Simulation summary

Task: estimate the MACE-MPA-0 (machine-learned potential) result for W2C [P-31m].
Answer: formation enthalpy -0.1 eV/atom
In experiments on W2C (phase not stated), the formation enthalpy is -26.359 kJ/mol, or -0.091064 eV/atom (298 K).

Q: What does WC give for the V(Al)× defect (next to 8 Al, 2 Nb and 2 Ti) in Al6NbTi [C2/m, monoclinic] (24-atom cell, from the pure elements) (remark: doubtful: it includes the strain energy of another functional's geometry)?
A: The defect formation energy is 2.5 eV.

Q: What does r2SCAN+SOC give for a (10-10)-oriented surface of D019 Ir3Mo (14.2 Å film)?
A: The electronic density of states near the Fermi level (within about 0.2 eV) is 0.718 states/eV per atom.

Q: What does MACE-MPA-0 (machine-learned potential) give for a vanadium-on-Al substitution (site 2 of 2) in D022 Al3Nb (1 in 27)?
A: The substitution energy is 1.4 eV.

Task: estimate the HSE12s+SOC result for the (10-10) surface of Rb2LiRhBr6 [P-3m1] (6.3 Å film).
Answer: electron affinity (EA) 3.2 eV

Q: What does LDA give for the Te(Ti)× defect in MoTiS2Te2 [P-6m2, hexagonal] (24-atom cell, from the pure elements) (remark: doubtful: it includes the strain energy of another functional's geometry)?
A: The defect formation energy is 4.0 eV.

Task: estimate the r2SCAN result for a (110)-oriented surface of Rh2TaMg [P4/mmm, tetragonal] (8.6 Å film).
Answer: work function Φ 4.5 eV

Q: What does GAM give for a (11-20)-oriented surface of TlHgCsCl6 [P312, trigonal] (3.4 Å film) (remark: doubtful: it includes the strain energy of another functional's geometry)?
A: The surface energy σ is 0.1 J m⁻².